Be2SiS2Br4 (Fdd2) by r2SCAN meta-GGA => enthalpy of formation -0.99 eV per atom
orthorhombic Zn$_3$La$_4$O$_9$ (Pnma) by r²SCAN+U => atomic volume 13.9 Å³ per atom
Ir4Ga3Al (Im-3m) by r2SCAN meta-GGA => computed E$_g$ 0.00 eV
Mg11BeB18O39 (P3m1) by r2SCAN meta-GGA => theoretical density 2.95 g/cm^3, energy above the convex hull of competing phases 27 meV/atom, atomization energy per atom 6.31 eV per atom
La2Pd3Hg5 (Ibam), (110) surface by r2SCAN meta-GGA => electron work function 3.69 eV
cubic Pt$_8$Ti$_8$Si$_7$As (F$\bar{4}$3m) by DFT (PBEsol) => computed E$_g$ 0.00 eV
orthorhombic Bi$_3$Rh (Pnma) by rev-vdW-DF2 => net magnetization 0.00 μB per atom
cubic Pt$_4$ThK (F$\bar{4}$3m), face: (1 0 0) by r2SCAN meta-GGA (remark: with most of the surface rearranged) => mean surface energy of the equilibrium morphology 0.93 J m-2, Wulff area fraction of the main facet family 58 %, flatness of the Wulff construction 1, elongation of the crystal's equilibrium form 1, sphericity Ψ of the equilibrium particle shape 0.93, 5 nm particle formation energy -0.637 eV per atom